According to HSE06, Cd3HgSSe3 (Amm2) has a me* of 0.09 m_e.

According to r²SCAN, Sr3SeTe2 (Immm) (remark: doubtful) has a me* of 0.38 m_e.

According to HSEsol, NaICl2 (P6_3/mmc, no. 194) has a me* of 0.56 m_e.

According to HISS+SOC, Bi2OSF2 (Pmc2_1, no. 26) has a me* of 0.82 m_e.

According to r²SCAN+D4, InGa4Sb5 (Imm2) (remark: doubtful: the gap is so narrow that the bands may be inverted) has a me* of 0.02 m_e.

According to LDA, LiSnBr3 (Cmc2_1, no. 36) has a me* of 0.70 m_e.

At the PBEsol+D3(BJ) level, a two-dimensional crystal of silicon phosphide (R3m, no. 160) (2-layer stack) (remark: doubtful) shows a me* of 0.24 m_e.

According to LDA, Ba2SiTe4 (Ama2) has a me* of 0.38 m_e.